Computed values

crystal  space group  system  functional  remark  result
gaseous MoCl2(CO)3  -  name: tricarbonyldichloromolybdenum  B2GP-PLYP-D3(BJ)//ωB97X-D3(BJ)  not checked against measurements; a ground state's spin is unsure  IE_v 8.84 eV; adiabatic ionization energy (AIE) 8.29 eV; vertical electron affinity (VEA) 2.45 eV; EA (adiabatic) 3.33 eV
interstitial hydrogen in amorphous gallium zinc oxide (Ga:Zn = 5:1)  -  174-atom sample no. 1, Fermi level at the conduction band minimum, against ½H2  HSE06 (relaxed in HSE06)  a learned potential made the glass; not checked against measurements  lowest defect formation energy over all sites, charge state +1 -0.54 eV; minimum formation energy across sites in the -1 charge state, excluding non-hydride configurations at -1 0.29 eV
Pca2₁ ZrO2 with La on 3.12% and Ta on 3.12% of the cation sites  -  stress-free, one quasi-random Zr30LaTaO64 cell, uniform polarization reversal through the tetragonal structure  LDA  the same calculation in r2SCAN+rVV10 missed its lab check; real films switch at far lower fields  intrinsic coercive field for forward switching, from the steepest slope of the energy path 10.0 MV/cm; backward intrinsic coercive field (maximum-slope estimate from the switching path) 10.2 MV/cm
gaseous SnMe3(CH2Ph)  -  name: (benzyl)trimethyltin  r2SCAN-D4//ωB97X-D3(BJ)  not checked against measurements; the ion is at best metastable  EA (adiabatic) -0.12 eV; anion VDE 0.88 eV
the gas-phase dissociation GaFCl2⁻ → GaCl2 + F⁻  -  -  ωB97M-V//ωB97X-D3(BJ)  not checked against measurements  0 K dissociation energy 3.70 eV
rhombohedral IGZO (ZnInGaO4)  R3m  K_i  DD-RSH-CAM + a hydrogenic model with r2SCAN's band mass  a lower state may be missing; the host's gap may be too wide; this method missed its lab check  (0/+1) thermodynamic transition level above the valence band edge 4.44 eV; donor ionization energy (0/+1) 0.03 eV
beta-trisilicon tetranitride  -  Fe_Si, charge -2, spin 2, about Cs symmetry, nucleus: Si with 4 N at 1.65 to 1.75 Å, 2.99 Å from the atom with the most spin  DD-PBE0 on HSE06 geometries  -  integrated spin magnetization in the atom's Voronoi volume 0.008 electrons
α-aluminum(III) oxide  -  V_O, net spin 1 μB at charge +1 and 0 μB at charge 0  HSE06  such values missed their lab check  E_rel (q = +1, from the q = 0 geometry) 1.69 eV; mean number of phonons emitted (Huang–Rhys factor) on relaxing in charge state +1 from the charge 0 geometry 27; ħω_eff, charge state q = +1, along the +1/0 configuration coordinate 55 meV; E_rel (q = 0, from the q = +1 geometry) 1.62 eV; mean number of phonons emitted (Huang–Rhys factor) on relaxing in charge state 0 from the charge +1 geometry 26; ħω_eff, charge state q = 0, along the +1/0 configuration coordinate 54 meV
bond cleavage in CH3Cl* yielding CH3* and Cl* on the Mo/N-terminated (001) facet of β-phase Mo2N  -  -  harmonic transition-state theory on RPBE//rev-vdW-DF2  -  base-10 logarithm of the forward reaction rate constant in s⁻¹ at 200 °C 10.0; base-10 logarithm of the forward reaction rate constant in s⁻¹ at 300 °C 10.7; base-10 logarithm of the forward reaction rate constant in s⁻¹ at 400 °C 11.2; log₁₀(k_−1/s⁻¹), reverse step, per site with θ = 1 for each reacting adsorbate, T = 300 °C -2.8; log10 of the reactive sticking probability at 300 °C -3.8
second transition state for Si–O bond breaking in SiO2 etching by liquid water (cluster model Si(OH)3-OSiF3)  -  3 further explicit waters, in pure water, associative path; at this point: H transfer  B3LYP-D4/C-PCM  -  interatomic distance r(Si-O) for the bond to the departing group 1.792 Å; imaginary frequency (absolute value) 487 cm^-1
gas-phase dissociative ionization e⁻ + PCl2(OiPr) → PCl2 + OiPr⁺ (rearranged) + 2 e⁻  -  -  CCSD(T)//ωB97X-D3(BJ)  not checked against measurements  thermochemical reaction threshold ΔE(0 K) 9.57 eV
clean Si0.5Ge0.5(001)-2×1  -  band of the umbrella of GeH3 bonded to Si (one mode per cell) at the reacting site after the step GeH4(g) → GeH3* + H* (at the two atoms of one dimer (bare Si and bare Si)), 2.5 nm² cell  rev-vdW-DF2  not checked against measurements; the product may have lower forms  IR intensity per cell from the dynamic dipole normal to the surface 88 km/mol
tetragonal (P42/nmc) HfO2 with Cd on 6.25% of the cation sites and compensating vacancies on 3.12% of the O sites  -  stress-free, one quasi-random Hf30Cd2O62 cell  LDA  the same calculation in r2SCAN+rVV10 missed its lab check; the tetragonal cell is distorted, and is tetragonal only on average  energy above the polar orthorhombic phase (Pca2_1) 0.3 meV per formula unit
gas-phase dissociation Ru(EtCp)Et(CO)2⁻ → RuEt(CO)2⁻ + EtCp  -  -  ωB97M-V//ωB97X-D3(BJ)  not checked against measurements  0 K dissociation energy 2.35 eV
unrelaxed (coherent) Si0.75Ge0.25(001)-(2×1) layer with the in-plane lattice of Si, −1.0% strain, H-terminated surface  -  reaction Si2H6(g) + H* → SiH3* + SiH4(g) (exchange with a surface group; the molecule's Si atom gives one of its own H atoms to the leaving group, and takes the surface's) at a surface Si atom, 2.36 nm² cell  r2SCAN+rVV10  one random arrangement of the alloy  R(Si-Si) in the transition-state geometry, new bond 3.18 Å; distance between Si and H at the transition state, the shorter of two bonds the reaction forms 1.60 Å; TS bond distance Si-H, longer of the two bonds formed in the reaction 2.34 Å; d(Si–Si) at the TS (bond cleaved) 2.52 Å; TS bond length of the shorter of the two Si–H bonds that are cleaved 1.50 Å; TS bond length of the longer of the two Si–H bonds that are cleaved 1.76 Å
a-SiO2 surface, OH coverage 4.1 nm⁻²  -  reaction O-H* + O-SiH2(NHtBu)* → (O)2SiH2* + tBuNH2 (later ligand exchange; following O-H* + SiH2(NHtBu)2 → O-SiH2(NHtBu)* + tBuNH2; the grafted Si is bonded to one O of the surface), 1.45 nm² cell  r2SCAN+rVV10  one patch of a glass that a learned potential made  ΔZPE‡ from the initial state of the path 0.01 eV
monoclinic RhZn13 intermetallic  C2/m  r2SCAN structure, axes c < b < a  HSE06 + Boltzmann transport with a constant mean free path  the same calculation in r2SCAN missed its lab check  1/(e·abs(mean R_H)) at 295 K 6.67 ×10²² cm⁻³; Hall mobility μ_H at 295 K per nanometer of mean free path 0.585 cm2/V·s
Cl-covered Si(001)-2×1 with rebonded SB steps  -  reaction SiH3(g) + Cl* → SiH3Cl(g) (abstraction by a radical) at a surface Si atom that is rebonded to a step, 4.73 nm² cell  HSE06-D3(BJ)//r2SCAN+rVV10  not checked against measurements  ΔE_rxn from the separated reactants to the separated products -0.51 eV; product-complex energy relative to the separated reactants (products adsorbed, not yet desorbed) -1.00 eV; desorption energy of the gas-phase product 0.49 eV
AlH2I adsorbed on the Al-terminated RuAl(100) surface  -  -  detailed balance with unit sticking on r2SCAN+rVV10//rev-vdW-DF2  the same calculation in rev-vdW-DF2 missed its lab check on binding energies  log10 k_des(200 °C) in s⁻¹ -11.9; log10 k_des(300 °C) in s⁻¹ -6.7; log10 k_des(400 °C) in s⁻¹ -3.1
P interstitial at the Σ3 [1-10](111) symmetrical tilt boundary of bcc W  -  one P atom per 0.17 nm² of boundary, pulled along its normal at 0 K with the lateral lattice held, 30-site bicrystal 4.5 Å across at its narrowest with boundaries 14 Å apart, strain counted from the clean bicrystal's length, tension positive  r2SCAN  not fully relaxed  normal traction at 13.5% strain 14.3 GPa; normal traction at 15% strain 13.4 GPa
aqueous reaction between the HF2⁻ anion and Si(OH)3-CH2SiH3 (a cluster analogue of SiC or SiCO) that breaks the Si–C linkage  -  no further explicit waters, etchant at 1 mol/L, associative path  LC-ωPBE-D3(BJ)/SMD//B3LYP-D4  this method missed its lab check; the change with temperature is unreliable; B3LYP-D4 and ωB97M-V disagree, so the saddle may be misplaced; with so few waters the separated reactants lie too high, so the etchant seems too reactive  log10 of the pseudo-first-order Eyring rate constant per bond in s⁻¹ at 80 °C and 1 mol/L etchant -8.2
indium monoantimonide (InSb)  -  Si_i  HSE06 + a hydrogenic model with r2SCAN's band mass  an unsure finite-size correction; a lower state may be missing; spin-orbit coupling matters here, and is left out; this method missed its lab check  (+1/+2) thermodynamic transition level above the valence band edge 0.36 eV; (+1/+2) thermodynamic transition level below the conduction band edge 0.00 eV; (0/+1) thermodynamic transition level above the valence band edge 0.36 eV; donor ionization energy (0/+1) 0.00 eV
2H-WSe2  P63/mmc  N on Se's site next to interstitial H, 2H polytype, at the measured lattice, charge 0, C3v symmetry  RPBE  -  d(N–H) at the defect 1.021 Å
tetragonal (P42/nmc) phase of Hf0.5Zr0.5O2 doped with Ba on 6.25% of cation sites, with 3.12% of the O sites vacant for charge compensation  -  clamped to the polar phase's (001) plane at +2% biaxial strain, in its own lowest orientation, one quasi-random Hf15Zr15Ba2O62 cell  r2SCAN  not checked against measurements; the tetragonal cell is distorted, and is tetragonal only on average  mean high-frequency relative permittivity 4.74